DFT results

CdZn3Te4 (P-43m) / G0W0 with spin-orbit coupling / theoretical bandgap 2.0 eV
TaV3C(201) surface (Pnma) / DFT (PBEsol) / surface formation energy 3.2 J/m^2
HoAsSe (Pnma), neutral Se vacancy / DFT (r2SCAN) (remark: 4f moments left out) / total magnetic moment change ΔM upon vacancy formation 0.00 μB
Ba2Bi3 (Immm) / DFT (r2SCAN) / ΔE_f -0.9 eV atom⁻¹
CaZnTeSe (R3m) / the study of doping limits (r2SCAN+rVV10, against HSE06's band edges) / E_F − E_V at the p-type doping limit 0.23 eV
Ba3Ga4O9 (P-1) / hybrid DFT (HSE06) / min[E_CB2(k) − E_CB1(k)] for k near the CBM (HSE06, up to 5 eV) 1.65 eV
Cu3SiSe4(101) surface (I-42m) / DFT (r2SCAN) / surface formation energy 0.5 J/m^2
Zr15MoO32(02-1) surface (P1) / DFT (r2SCAN) / surface formation energy 1.5 J/m^2
sulvanite (Cu3VS4) / DD-r2SCANH with spin-orbit coupling / smallest vertical gap relative to the band gap E_g, both from DD-r2SCANH 0.37 eV
CdSnAsP (I2_12_12_1) / DFT (r2SCAN) / ρ_calc 5.21 g/cm^3 / E_compound − E_competing phases 4 meV atom⁻¹ / E_coh per atom 2.82 eV atom⁻¹
Ce3AsS3 (P2_13) / DFT (r2SCAN) (remark: the magnetic order is undecided) / maximum local magnetic moment 0.99 μB / saturation magnetization 0.21 T / energy by which FM order is favored over the best competing order 0.0 meV per magnetic atom
Pd28B12O (P3m1), no spin / DFT (r2SCAN) / ρ_calc 10.31 g/cm^3 / E_coh per atom 4.87 eV atom⁻¹ / DOS(E_F) 0.347 per eV per atom
Cu2ZnSiTeS3(110) surface (Cm) / HSE06, as a correction to r2SCAN+rVV10 (remark: from the mean of two faces 1.0 eV apart) / HSE06 ionisation potential (IP) 5.35 eV / HSE06 electron affinity of the most stable surface 3.37 eV
MgTiRh (P4/nmm) / DFT (r2SCAN) / ρ_calc 5.98 g/cm^3 / E_compound − E_competing phases -2 meV atom⁻¹ / E_coh per atom 4.54 eV atom⁻¹ / DOS(E_F) 0.50 per eV per atom
Sc3GaO6 (R-3), neutral vacancy on the O sublattice (V_O) / DFT (r2SCAN) / total magnetic moment change ΔM upon vacancy formation 0.00 μB
Hg2CdZnS4 (I-42m) / hybrid DFT (HSE06) / theoretical minimum vertical gap between the valence and conduction bands 1.40 eV / theoretical band-gap energy (incl. SOC) 1.40 eV
tetraindium tritelluride (Pnnm) / DFT (r2SCAN) / shear modulus G 16 GPa / Young modulus 39 GPa
MgPt7(SO4)8(102) surface (P-1) / DFT (r2SCAN) (remark: may be polar) / surface formation energy 0.5 J/m^2
MgInF5 (C2/c) / DFT (r2SCAN) / bulk modulus 94 GPa
MAX-phase Hf2GeC(0001) surface / DFT (r2SCAN) / surface formation energy 2.3 J/m^2
Sb2Se (P-3m1) / r2SCAN+D4 / ρ_calc 6.10 g/cm^3 / E_compound − E_competing phases 22 meV atom⁻¹ / DOS(E_F) 0.04 per eV per atom
Ga7MoSi8O28 (P1) / DFT (r2SCAN) / bulk modulus 128 GPa
LuCoB4 (Pbam), (041) surface, no spin / DFT (r2SCAN) / surface formation energy 2.3 J/m^2
Sb4(CO4)(PO4)3(001) surface (Cm) / r2SCAN+rVV10 / surface formation energy 0.2 J/m^2